Calculations on Cu7Fe [I4/mmm] with BEEF-vdW yield a magnetization M of 0.00 μ_B/atom.

Calculations on MnCo5Ga4 [P4/mmm] with PBEsol yield a compression modulus of 201 GPa.

With PBEsol, we obtain for W3FeCo4 [I4/mmm] (on the lattice of Cr3FeCo4) a compression modulus of 541 GPa.

Calculations on CsSnSb [P6₃mc, #186] with optPBE-vdW yield a theoretical bandgap of 0.35 eV.

With MS-PBEl, we obtain for Au3Ag4 [Immm] a N(E) within ~0.2 eV of E_F of 0.265 states/eV per atom.

With PBEsol, we obtain for NpS [Pm3̄m, #221] (remark: doubtful) a maximum site-projected spin moment of 4.188 μ_B. As measured, NpS (Fm-3m) has an ordered moment of 0.9 μB (for Np, 4.2 K).

Calculations on hexachlorobenzene (C₆Cl₆) with rVV10 yield an effective mass of electrons of 0.75 m_e.

Calculations on ZrIr2Au [P4/mmm] with PET-OMAD-S (machine-learned potential) (remark: without LO-TO splitting) yield a highest-frequency Γ mode without LO–TO splitting of 196 cm-1.

Calculations on TaNiGa [P6̄2m, #189] ((0001)-plane biaxial strain: +2%) with r2SCAN yield an a-axis length of 6.419 Å, a c of 3.599 Å, a crystal density of 12.00 g/cm^3, a mean nearest-neighbour (NN) spacing of 2.493 Å, a distance from gallium to the closest atom in its first coordination shell of 2.425 Å and a longest Ga–X distance (X = first-shell neighbor) of 2.439 Å.

Calculations on Ga₂AlPSe₃ [Cm, #8] with SCAN+rVV10 yield a m_h* (harmonic average over directions) of 0.848 m_e.

Calculations on SrAl₆Zn₄ [P6̄m2, #187] with HISS yield a theoretical bandgap of 0.00 eV.

Calculations on Cu2SiSe3 [Cm] (Cm order with 56% unlike pairs) with r2SCAN yield a V/N of 20.7 A^3/atom.

Calculations on Rb₂SBr₄ [I4/mmm, #139] ([100]–[001] shear strain: +1.5%) with PBEsol+D3 yield a m_h* (harmonic average over directions) of 4.687 m_e, an E(ε) − E(0) of 0.167 meV atom⁻¹ and a shearing stress of 0.104 GPa.

Calculations on Zn₅MnPt₆ [Immm, #71] with r2SCAN+rVV10 (remark: not the ground state) yield a magnetization M of 0.37 μ_B/atom.

With optB88-vdW, we obtain for Au₂InSn [R3m, #160] (remark: doubtful: it includes the strain energy of another functional's geometry) an energy difference ΔE with respect to the Pmmn phase of 74.21 meV atom⁻¹.

With vdW-DF3-opt2, we obtain for Ba₂Zn₇Sn [P4̄m2, #115] (remark: doubtful: it includes the strain energy of another functional's geometry) a formation energy per atom of -0.27 eV/atom.

With MACE-MPA-0 (machine-learned potential), we obtain for La5AgS8 [I-4] (+1.6% biaxial strain in the (100) plane) an E(ε) − E(0) of 3.571 meV atom⁻¹ and a mean in-plane stress (negative in compression) of 1.342 GPa.

Calculations on CrRh2 [Pnma] with r2SCAN yield a N(E) within ~0.4 eV of E_F of 0.878 states/eV per atom, a G_VRH of 138.6 GPa, an E_Hill of 358.2 GPa, a Poisson's ratio from the Hill-averaged bulk and shear moduli of 0.293, a longitudinal sound speed in the polycrystalline material of 6.541 km s⁻¹ and a transverse sound velocity v_t of the polycrystalline aggregate of 3.542 km s⁻¹.

Calculations on Au₃Mg₄ [I4/mmm, #139] with PET-OMat-S (machine-learned potential) yield a formation energy per atom of -0.54 eV/atom.

Calculations on Bi₃RuSc₂O₉ [P3̄m1, #164] (in the unit cell of Bi₃RuFe₂O₉) with GAM yield a N(E) within ~0.4 eV of E_F of 0.292 states/eV per atom, a spin polarization near E_F of -64.39 % and a maximum site-projected spin moment of 1.018 μ_B.

Calculations on Mg2Ge2P3As [C2] with HSE06 yield a theoretical bandgap of 2.03 eV.

With LDA, we obtain for In₂Te₃ [I4₁md, #109] a strong-absorption onset (α = 10 μm⁻¹) of 2.016 eV, a R at 589 nm of 32.84 %, a real part of the complex refractive index at 589 nm of 3.590, an imaginary refractive index (589 nm) of 0.562, a real part of the complex refractive index at 193 nm of 1.175 and an imaginary refractive index (193 nm) of 2.014.

With PBEsol, we obtain for Ir₂NiSn [P4/mmm, #123] (in the unit cell of Co₂NiSn) a N(E) within ~0.2 eV of E_F of 0.700 states/eV per atom, a ⟨v_F⟩ of 3.781 10⁵ m/s and a maximum site-projected spin moment of 0.000 μ_B.

Calculations on Ga4PAsSb2 [Amm2] (at 1 GPa) with MACE-MPA-0 (machine-learned potential) yield a V/N of 25.4 A^3/atom.